Computed values

formula & symmetry & case & functional & net spin moment [Bohr magnetons per atom] \\
\hline
SnNiMn$_5$Ge & Amm2 & -1% uniaxial strain parallel to [001] & PBE & 1.11 \\